Simulation summary

According to r²SCAN, the (010) surface of SrPd2Al [Pmmn] (6.9 Å film) has an avg. NN distance rNN of 2.678 Å, a slab thickness d between the centres of the outermost atoms of 5.925 Å and a shortest interatomic distance d_min of 2.509 Å.